Crystal; Case; Method; Remark; Result
the reaction CoH(PF3)3* → CoH(PF3)2* + PF3* on Co/Si-terminated CoSi(100); -; RPBE//rev-vdW-DF2; this method puts whole depositions too far uphill; ΔrE for separately adsorbed species -1.31 eV
Mo(OH)* → MoO* + H* on Mo(321); -; RPBE//rev-vdW-DF2; this method puts whole depositions too far uphill; ΔrE for separately adsorbed species -1.20 eV
dimer-reconstructed clean (100) surface of silicon, p(2×2) with buckled dimers; "etch step (*Si)2(*SiF)SiF → the surface without it + SiF2(g) (SiF2 leaving, with its neighbour's F; once the site has reacted with 1 F2), in-plane supercell area: 1.18 nm2"; HSE06-D3(BJ)//r²SCAN+rVV10; "not checked against measurements; for the first to leave a perfect terrace; it's only for a move to another site; its electronic state is in doubt; other bonds change too"; ΔEr for forming the adsorbed products, before they desorb 3.14 eV
clean Ru(0001); reaction Ni(CO)4 → Ni(CO)3* + CO* (dissociative adsorption), 1.01 nm² simulation cell; rev-vdW-DF2//r²SCAN+rVV10; "not checked against measurements; other bonds change too"; reaction energy relative to the separated reactants -3.74 eV
CH₃C(CH₂)NH₂* → CH₃C(CH₂)NH* + H* on Cu(111); -; RPBE//rev-vdW-DF2; not checked against measurements; ΔrE for separately adsorbed species 0.52 eV
the reaction CCHCHC(C)CHC* → CCHCHCC* + CHC* on Rh(211); -; optB88-vdW//rev-vdW-DF2; not checked against measurements; ΔrE for separately adsorbed species -0.35 eV
amorphous SiO₂ with 4.1×10¹⁴ OH/cm²; "reaction O-H* + Hf(NMe2)4 → O-Hf(NMe2)3* + HNMe2 (Hf(NMe2)4 = tetrakis(dimethylamido)hafnium) at a full inhibitor layer of 1,3-dimethylimidazol-2-ylidene (bound by IMe + H* → C5H9N2*; 0.7 per nm²), 1.45 nm² periodic slab model"; rev-vdW-DF2//r²SCAN+rVV10; "not checked against measurements; one patch of a glass that a learned potential made; the slab has a lower form"; "reaction energy with the products still adsorbed, referenced to the separated reactants -1.91 eV; reaction energy from the separated reactants to the separated products -1.82 eV"
Al(C₂H₅)F_ad → Al(C₂H₅)_ad + F_ad on Al-terminated γ-TiAl (110); -; rev-vdW-DF2; this method puts whole depositions too far uphill; ΔrE for separately adsorbed species 0.31 eV
adsorbate-free Si(001)-(2×1); "reaction C2H4(g) → C2H4* (addition to dangling bonds; one C atom bonds to each site) at neighbouring atoms of two dimers in one row (bare Ge and bare Ge), 2.36 nm² simulation cell"; rev-vdW-DF2//r²SCAN+rVV10; "not checked against measurements; a state with two lone dangling bonds may have a lower, spin-polarized form"; reaction energy relative to the separated reactants -0.92 eV
clean (100)-oriented TiN surface; reaction H2 → H* + H* (on the surface's metal atoms), 1.16 nm² periodic slab model; optB88-vdW//r²SCAN+rVV10; not checked against measurements; reaction energy with the products still adsorbed, referenced to the separated reactants 0.52 eV
clean W(110); "reaction NMe3 → C3H8N* + H* (by C-H scission; NMe3 = trimethylamine), 1.13 nm² periodic slab model"; optB88-vdW//r²SCAN+rVV10; not checked against measurements; ΔE_rxn (separated reactants → adsorbed products, surface annealed) -1.91 eV
SiH₃* → SiH₂* + H* on the Si-terminated C54-TiSi₂(111) surface; -; rev-vdW-DF2; not checked against measurements; ΔrE for separately adsorbed species -0.19 eV
SiClCH₃* decomposition to CH₃* and SiCl* over the Si-terminated (210) facet of TiSi (lattice parameters ordered b < c < a); -; r²SCAN+rVV10//rev-vdW-DF2; not checked against measurements; ΔrE for separately adsorbed species 0.81 eV
CNH₂* → CNH* + H* on the Sc/Si-terminated ScSi(010) surface (lattice constants c < a < b); -; optB88-vdW//rev-vdW-DF2; "not checked against measurements; the program warned about an electronic state"; ΔrE for separately adsorbed species -0.78 eV
the reaction H2* + Cl* → HCl* + H* on Si-terminated PtSi(011) (axes b < a < c); -; RPBE//rev-vdW-DF2; not checked against measurements; ΔrE for separately adsorbed species 0.74 eV
the reaction N2H4* → 2 NH2* on Ir(111) precovered with 1.2 (MeCp) per nm²; 1.61 nm² cell; optB88-vdW//rev-vdW-DF2; not checked against measurements; ΔrE for separately adsorbed species -1.09 eV
amorphous HfO2 with 6.7 OH per nm²; "reaction [C4H4N]* + HfCl4 → Cl* + [C4H4N]HfCl3 at a full inhibitor layer of pyrrole (bound by pyrrole + OH* → C4H4N* + H2O; 3.3 per nm²), 1.19 nm² cell"; ωB97M-V//r²SCAN+rVV10; "not checked against measurements; one patch of a glass that a learned potential made; other bonds change too"; reaction energy from the separated reactants to the separated products -0.16 eV